Calculations on a Zn atom (with a share of the trapped electrons; neighbours O at 1.92, 1.94 and 2.01 Å; nearest metal Zn at 2.47 Å; 4.43 Å from the defect) at interstitial H (charge -1; as a hydroxyl; nearest metals Ga at 2.2 Å, Ga at 2.5 Å, Zn at 2.6 Å, Zn at 2.6 Å and Zn at 2.9 Å) in amorphous gallium-zinc oxide (1:5 Ga:Zn) with HSE06 on r2SCAN geometries (remark: such values missed their lab check; a learned potential made the glass; it may ionize in a larger cell; metals trap two of the electrons, and in HSE06 such forms are almost never as stable as charge +1) yield a ⁶⁷Zn NMR quadrupolar coupling parameter C_Q of -23.3 MHz and a quadrupolar asymmetry parameter η_Q of 0.76.
Calculations on a Zn atom (bonded to 4 O; 3.94 Å from the defect) at an O vacancy (charge +2; the missing O was bonded to 1 In and 3 Zn; nearest metals Zn at 2.4 Å, In at 2.4 Å, Zn at 2.5 Å, Zn at 2.7 Å and Zn at 2.9 Å) in amorphous indium-zinc oxide (1:3 In:Zn) with LAK on r2SCAN geometries (remark: such values missed their lab check; a learned potential made the glass; the sign means little, as η is near 1) yield a ⁶⁷Zn NMR quadrupolar coupling parameter C_Q of -22.6 MHz.
With r²SCAN, we obtain for a Zn atom (bonded to 4 O; 2.64 Å from the defect) at an O vacancy holding one H (charge -1; as H on metal; the missing O was bonded to 2 Ga and 1 Zn; nearest metals Ga at 1.5 Å, Ga at 1.5 Å, Zn at 2.1 Å, Zn at 3.5 Å and Zn at 3.6 Å) in amorphous In-Ga-Zn oxide (In:Ga:Zn = 1:4:1) (remark: such values missed their lab check; a learned potential made the glass; metals trap two of the electrons, and in HSE06 such forms are almost never as stable as charge +1) a ⁶⁷Zn NMR quadrupolar coupling parameter C_Q of 39.8 MHz and a quadrupolar asymmetry parameter η_Q of 0.66.
Calculations on a Zn atom (bonded to 4 O; 2.91 Å from the defect) at an O vacancy with one H 3.9 Å away (charge -1; as H on metal; the missing O was bonded to 1 In and 3 Zn; the metals nearest to the vacant site are In at 1.7 Å, Zn at 1.8 Å, In at 2.4 Å, In at 2.5 Å and Zn at 3.2 Å) in amorphous indium-zinc oxide (1:2 In:Zn) with HSE06 on r2SCAN geometries (remark: such values missed their lab check; a learned potential made the glass; it may ionize in a larger cell; metals trap two of the electrons, and in HSE06 such forms are almost never as stable as charge +1; includes a lasting rearrangement of the glass) yield a ⁶⁷Zn NMR quadrupolar coupling parameter C_Q of 18.7 MHz.
With HSE06 on r2SCAN geometries, we obtain for a Zn atom (bonded to 4 O; 1.92 Å from the defect) at an O vacancy (charge +2; the missing O was bonded to 1 In and 3 Zn; nearest metals Zn at 1.9 Å, Zn at 2.4 Å, Zn at 2.4 Å, In at 2.6 Å and Zn at 3.1 Å) in a-In–Ga–Zn–O with cation ratio In:Ga:Zn = 2:1:2 (remark: such values missed their lab check; a learned potential made the glass) a ⁶⁷Zn NMR quadrupolar coupling parameter C_Q of 27.5 MHz.
With r²SCAN, we obtain for a Zn atom (bonded to 4 O; 3.85 Å from the defect) at an O vacancy with one H 3.9 Å away (charge -1; as H on metal; the missing O was bonded to 4 Zn; the metals nearest to the vacant site are Zn at 1.6 Å, Zn at 1.8 Å, Zn at 1.9 Å, Zn at 2.1 Å and Zn at 2.9 Å) in amorphous Ga-Zn oxide (Ga:Zn = 1:2) (remark: such values missed their lab check; a learned potential made the glass; it may ionize in a larger cell; metals trap two of the electrons, and in HSE06 such forms are almost never as stable as charge +1) a ⁶⁷Zn NMR quadrupolar coupling parameter C_Q of 30.9 MHz and a quadrupolar asymmetry parameter η_Q of 0.70.
With r²SCAN, we obtain for a Zn atom (bonded to 4 O; 3.17 Å from the defect) at an O vacancy (charge +2; the missing O was bonded to 2 In and 2 Zn; nearest metals In at 2.2 Å, Zn at 2.5 Å, Zn at 2.5 Å, Zn at 2.9 Å and Zn at 3.2 Å) in a-In–Ga–Zn–O with cation ratio In:Ga:Zn = 5:1:6 (remark: such values missed their lab check; a learned potential made the glass; includes a lasting rearrangement of the glass) a ⁶⁷Zn NMR quadrupolar coupling parameter C_Q of 22.5 MHz and a quadrupolar asymmetry parameter η_Q of 0.67.
Calculations on a Zn atom (bonded to 4 O; 3.20 Å from the defect) at an O vacancy (charge +2; the missing O was bonded to 1 Ga and 3 Zn; nearest metals Zn at 2.2 Å, Zn at 2.3 Å, Zn at 2.3 Å, Ga at 2.7 Å and Zn at 3.2 Å) in a-In–Ga–Zn–O with cation ratio In:Ga:Zn = 1:1:2 with HSE06 on r2SCAN geometries (remark: such values missed their lab check; a learned potential made the glass) yield a ⁶⁷Zn NMR quadrupolar coupling parameter C_Q of -27.4 MHz.
With r²SCAN, we obtain for a Zn atom (bonded to 5 O; to 4 O without the defect; 3.70 Å from the defect) at an O vacancy holding one H (charge -1; as H on metal; the missing O was bonded to 3 In and 1 Ga; nearest metals Ga at 1.6 Å, In at 1.8 Å, In at 2.3 Å, In at 2.7 Å and In at 3.4 Å) in a-In–Ga–Zn–O with cation ratio In:Ga:Zn = 3:1:1 (remark: such values missed their lab check; a learned potential made the glass; metals trap two of the electrons, and in HSE06 such forms are almost never as stable as charge +1) a ⁶⁷Zn NMR quadrupolar coupling parameter C_Q of 31.4 MHz and a quadrupolar asymmetry parameter η_Q of 0.56.
Calculations on a Zn atom (bonded to 3 O and 1 H; to 4 O without the defect; 1.72 Å from the defect) at an O vacancy holding one H (charge +1; as H on metal; the missing O was bonded to 1 In and 3 Zn; nearest metals Zn at 2.0 Å, Zn at 2.2 Å, In at 2.6 Å, Zn at 2.7 Å and Zn at 3.2 Å) in amorphous In-Zn oxide (In:Zn = 1:5) with r²SCAN (remark: such values missed their lab check; a learned potential made the glass) yield a ⁶⁷Zn NMR quadrupolar coupling parameter C_Q of 16.3 MHz and a quadrupolar asymmetry parameter η_Q of 0.80.
With LAK on r2SCAN geometries, we obtain for a Zn atom (bonded to 3 O; to 4 O without the defect; 1.72 Å from the defect) at an O vacancy holding one H (charge -1; as H on metal; the missing O was bonded to 1 In, 1 Ga and 1 Zn; nearest metals Zn at 1.7 Å, In at 1.9 Å, Ga at 2.3 Å, Ga at 2.6 Å and Ga at 3.1 Å) in amorphous InGaZnO4 (remark: such values missed their lab check; a learned potential made the glass; it may ionize in a larger cell; metals trap two of the electrons, and in HSE06 such forms are almost never as stable as charge +1) a ⁶⁷Zn NMR quadrupolar coupling parameter C_Q of 11.0 MHz.
With r²SCAN, we obtain for a Zn atom (bonded to 3 O and 1 H; to 4 O without the defect; 1.77 Å from the defect) at an O vacancy holding two H (charge +2; as one H on metal and a hydroxyl; the missing O was bonded to 2 Ga and 1 Zn; nearest metals Ga at 1.5 Å, Zn at 2.4 Å, Ga at 2.5 Å, Zn at 3.1 Å and Zn at 3.3 Å) in amorphous gallium-zinc oxide (1:1 Ga:Zn) (remark: such values missed their lab check; a learned potential made the glass) a ⁶⁷Zn NMR quadrupolar coupling parameter C_Q of 20.9 MHz and a quadrupolar asymmetry parameter η_Q of 0.86.
With r²SCAN, we obtain for a Zn atom (bonded to 5 O; 2.87 Å from the defect) at an O vacancy with one H 4.1 Å away (charge +1; as H on metal; the missing O was bonded to 4 In; the metals nearest to the vacant site are In at 2.2 Å, In at 2.3 Å, In at 2.5 Å, In at 2.7 Å and Zn at 2.9 Å) in amorphous indium-zinc oxide (5:1 In:Zn) (remark: such values missed their lab check; a learned potential made the glass; the sign means little, as η is near 1) a ⁶⁷Zn NMR quadrupolar coupling parameter C_Q of 24.7 MHz and a quadrupolar asymmetry parameter η_Q of 0.95.
Calculations on a Zn atom (bonded to 4 O; to 5 O without the defect; 2.30 Å from the defect) at an O vacancy with one H 2.9 Å away (charge -1; as H on metal; the missing O was bonded to 2 In, 1 Ga and 1 Zn; the metals nearest to the vacant site are Ga at 1.6 Å, In at 1.9 Å, Zn at 2.3 Å, In at 2.3 Å and Zn at 3.0 Å) in a-In–Ga–Zn–O with cation ratio In:Ga:Zn = 2:1:1 with HSE06 on r2SCAN geometries (remark: such values missed their lab check; a learned potential made the glass; it may ionize in a larger cell; metals trap two of the electrons, and in HSE06 such forms are almost never as stable as charge +1) yield a ⁶⁷Zn NMR quadrupolar coupling parameter C_Q of -14.7 MHz.
With r²SCAN, we obtain for a Zn atom (bonded to 5 O; 2.76 Å from the defect) at interstitial H (charge -1; as a hydroxyl; nearest metals In at 2.5 Å, Zn at 2.6 Å, In at 2.7 Å, In at 2.7 Å and Zn at 2.8 Å) in amorphous In-Ga-Zn oxide (In:Ga:Zn = 1:2:1) (remark: such values missed their lab check; a learned potential made the glass; it may ionize in a larger cell; metals trap two of the electrons, and in HSE06 such forms are almost never as stable as charge +1; includes a lasting rearrangement of the glass) a ⁶⁷Zn NMR quadrupolar coupling parameter C_Q of 27.5 MHz and a quadrupolar asymmetry parameter η_Q of 0.77.
Calculations on a Zn atom (bonded to 4 O at 1.89 to 1.99 Å) in amorphous gallium-zinc oxide (2:1 Ga:Zn) (pristine, quenched model 6) with r²SCAN (remark: such values missed their lab check; a learned potential made the glass) yield a ⁶⁷Zn NMR quadrupolar coupling parameter C_Q of 17.3 MHz and a quadrupolar asymmetry parameter η_Q of 0.55.
Calculations on a Zn atom (bonded to 4 O at 1.99 to 2.06 Å) in a-In–Ga–Zn–O with cation ratio In:Ga:Zn = 2:1:3 (pristine, quenched model 5) with HSE06 on r2SCAN geometries (remark: such values missed their lab check; a learned potential made the glass) yield a ⁶⁷Zn NMR quadrupolar coupling parameter C_Q of 5.3 MHz.
Calculations on a Zn atom (bonded to 4 O; 3.92 Å from the defect) at an O vacancy holding one H (charge +1; as H on metal; the missing O was bonded to 3 In; nearest metals In at 2.1 Å, In at 2.3 Å, In at 2.5 Å, In at 3.1 Å and In at 3.2 Å) in amorphous In-Ga-Zn oxide (In:Ga:Zn = 4:1:1) with HSE06 on r2SCAN geometries (remark: such values missed their lab check; a learned potential made the glass) yield a ⁶⁷Zn NMR quadrupolar coupling parameter C_Q of 21.4 MHz.
With HSE06 on r2SCAN geometries, we obtain for a Zn atom (bonded to 5 O; 3.44 Å from the defect) at an O vacancy holding one H (charge -1; as H on metal; the missing O was bonded to 2 Ga and 1 Zn; nearest metals Ga at 1.6 Å, Zn at 1.7 Å, Ga at 1.9 Å, Ga at 2.9 Å and Zn at 3.4 Å) in a-In–Ga–Zn–O with cation ratio In:Ga:Zn = 1:3:2 (remark: such values missed their lab check; a learned potential made the glass; it may ionize in a larger cell; metals trap two of the electrons, and in HSE06 such forms are almost never as stable as charge +1) a ⁶⁷Zn NMR quadrupolar coupling parameter C_Q of -18.7 MHz.
Calculations on a Zn atom (bonded to 4 O at 1.91 to 2.33 Å) in amorphous In-Ga-Zn oxide (In:Ga:Zn = 1:3:6) (defect-free, quenched sample 7) with r²SCAN (remark: such values missed their lab check; a learned potential made the glass) yield a ⁶⁷Zn NMR quadrupolar coupling parameter C_Q of 33.1 MHz and a quadrupolar asymmetry parameter η_Q of 0.47.
With LAK on r2SCAN geometries, we obtain for a Zn atom (bonded to 4 O and 1 H; to 5 O without the defect; 1.89 Å from the defect) at an O vacancy holding one H (charge +1; as H on metal; the missing O was bonded to 1 Ga and 3 Zn; nearest metals Ga at 1.8 Å, Zn at 2.1 Å, Zn at 2.4 Å, Zn at 2.5 Å and In at 3.2 Å) in a-In–Ga–Zn–O with cation ratio In:Ga:Zn = 3:2:1 (remark: such values missed their lab check; a learned potential made the glass) a ⁶⁷Zn NMR quadrupolar coupling parameter C_Q of 25.8 MHz.
Calculations on a Zn atom (bonded to 4 O; 2.87 Å from the defect) at interstitial H (charge -1; as a hydroxyl; nearest metals Zn at 2.4 Å, In at 2.5 Å, Zn at 2.8 Å, Zn at 2.8 Å and Zn at 2.9 Å) in amorphous indium-zinc oxide (2:1 In:Zn) with r²SCAN (remark: such values missed their lab check; a learned potential made the glass; it may ionize in a larger cell; metals trap two of the electrons, and in HSE06 such forms are almost never as stable as charge +1; includes a lasting rearrangement of the glass) yield a ⁶⁷Zn NMR quadrupolar coupling parameter C_Q of 11.3 MHz and a quadrupolar asymmetry parameter η_Q of 0.50.
Calculations on a Zn atom (bonded to 4 O; 2.43 Å from the defect) at an O vacancy with one H 3.8 Å away (charge -1; as H on metal; the missing O was bonded to 1 In, 1 Ga and 2 Zn; the metals nearest to the vacant site are Zn at 1.6 Å, In at 1.6 Å, Zn at 2.1 Å, Zn at 2.4 Å and Ga at 2.9 Å) in amorphous In-Ga-Zn oxide (In:Ga:Zn = 1:1:4) with r²SCAN (remark: such values missed their lab check; a learned potential made the glass; it may ionize in a larger cell; metals trap two of the electrons, and in HSE06 such forms are almost never as stable as charge +1) yield a ⁶⁷Zn NMR quadrupolar coupling parameter C_Q of 31.5 MHz and a quadrupolar asymmetry parameter η_Q of 0.55.
With r²SCAN, we obtain for a Zn atom (bonded to 4 O; 2.00 Å from the defect) at an O vacancy (charge +2; the missing O was bonded to 2 In and 2 Zn; nearest metals In at 1.8 Å, Zn at 2.0 Å, Zn at 2.3 Å, In at 3.0 Å and Ga at 3.3 Å) in a-In–Ga–Zn–O with cation ratio In:Ga:Zn = 2:3:1 (remark: such values missed their lab check; a learned potential made the glass) a ⁶⁷Zn NMR quadrupolar coupling parameter C_Q of 32.7 MHz and a quadrupolar asymmetry parameter η_Q of 0.64.